Within DFT (PBE), molybdic anhydride (Pm-3m) is found to have a D(EF) of 0.182 states/eV per atom and a mean Fermi speed of 1.935 10⁵ m/s.
Rb2InMnP2 (Cmce) was studied in DFT (PBE), where its magnetization M equals 0.0 μB per atom.
β-Ti3Au (Pm-3n) was studied in vdW-DF-C09, where its lowest zone-centre optic mode frequency (negative when imaginary) equals 104.6 1/cm.
Within DFT (PBE), FeIrNi2 (P-3m1) (lattice parameters set to FeCoNi2 values) is found to have a magnetization M of 1.0 μB per atom.